LDA run on SrAgO2 (C2/m, no. 12) (remark: doubtful: it includes the strain energy of another functional's geometry) finished: formation energy = -1.74 eV/atom
r²SCAN run on Zr6IrBiSb (P-6, no. 174) finished: formation energy = -0.69 eV/atom
HSE06 run on BaMgLaBiO5 (Imm2, no. 44) finished: formation energy = -2.50 eV/atom
r2SCAN+D3(BJ) run on Sb2SeTe2 (C2/m, no. 12), free-standing 2D crystal, 1 layer finished: formation energy = -0.10 eV/atom
r2SCAN+SOC run on ZrIr2Cu (P4/mmm, no. 123) (remark: doubtful: it includes the strain energy of another functional's geometry) finished: formation energy = -0.58 eV/atom
r²SCAN run on Sc3Ir2Cu (Cmmm) finished: formation energy = -0.87 eV/atom
PET-OMat-S (machine-learned potential) run on HfRuNiZn (Pmmm, no. 47) finished: formation energy = -0.44 eV/atom
HSE06 run on SrPd3Ga (P4/nmm, no. 129) (remark: doubtful: it includes the strain energy of another functional's geometry) finished: formation energy = -0.75 eV/atom
PET-OMAD-S (machine-learned potential) run on Zr5Ga3 (I4/mcm) finished: formation energy = -0.55 eV/atom
mBEEF run on YHfP2 (R-3m, no. 166) (remark: doubtful: it includes the strain energy of another functional's geometry) finished: formation energy = -1.55 eV/atom
LDA run on Ir8Ag5Rh (Amm2, no. 38) (remark: doubtful: it includes the strain energy of another functional's geometry) finished: formation energy = 0.27 eV/atom
r²SCAN run on SrMg2Pt (Cmcm, no. 63) finished: formation energy = -0.65 eV/atom